First-principles data

1. Ti6RhZn [Pm-3]: DFT (r2SCAN) nearest-neighbour Ti–Ti distance 2.51 Å, closest Ti–Zn contact distance 2.81 Å, closest Ti–Rh contact distance 2.82 Å
2. Cs3PuO4(OH)2·3H2O [C2/c]: r²SCAN+U closest O–H contact distance 0.97 Å, closest Pu–O contact distance 1.85 Å, closest Cs–O contact distance 3.07 Å
3. CaHfTiPt2 [#119]: DFT (r2SCAN) closest Hf–Pt contact distance 2.62 Å, closest Ti–Pt contact distance 2.62 Å, closest Ca–Pt contact distance 3.42 Å
4. La6AsTe5 [#12]: r²SCAN+rVV10 closest La–As contact distance 3.02 Å, closest La–Te contact distance 3.21 Å
5. C3H10NI [P21/m]: r²SCAN+rVV10 closest H–N contact distance 1.05 Å, closest C–H contact distance 1.09 Å, closest H–I contact distance 2.44 Å
6. Sr3Zn8In3 [Immm]: DFT (r2SCAN) nearest-neighbour Zn–Zn distance 2.62 Å, closest Zn–In contact distance 2.73 Å, closest Sr–Zn contact distance 3.21 Å
7. C7H10S2 [#43]: r²SCAN+rVV10 closest C–H contact distance 1.08 Å, nearest-neighbour C–C distance 1.50 Å, closest C–S contact distance 1.83 Å
8. Nb5Ru6Pt [#71]: DFT (r2SCAN) closest Nb–Ru contact distance 2.61 Å, closest Nb–Pt contact distance 2.81 Å
9. RhPdZnIn [F-43m]: DFT (r2SCAN) closest Pd–Zn contact distance 2.71 Å, closest Rh–In contact distance 2.71 Å, closest Rh–Zn contact distance 2.71 Å
10. La6ScMg [#123]: DFT (r2SCAN) nearest-neighbour La–La distance 3.64 Å, closest La–Sc contact distance 3.64 Å, closest La–Mg contact distance 3.65 Å
11. Sr2Pd6InP [#59]: DFT (r2SCAN) closest Pd–P contact distance 2.30 Å, closest Pd–In contact distance 2.65 Å, closest Sr–Pd contact distance 3.06 Å
12. Ta2Ir3B5 [#44]: DFT (r2SCAN) nearest-neighbour B–B distance 1.79 Å, closest Ir–B contact distance 2.19 Å, closest Ta–B contact distance 2.27 Å